DFT results

compound  space group  functional  remark  formation energy referenced to the P4/mmm phases of Sc3Ru2Tl and Sc3Ir2Tl [meV per atom]
Sc3IrRuTl  I4/mmm, no. 139  vdW-DF  doubtful: it includes the strain energy of another functional's geometry  -23.11